Simulation summary

Formula, Symmetry, Case, Theory, Net moment [μB/atom]
MnSnCl6, R3, "sheet, 2 layers", DFT-PBE, 0.62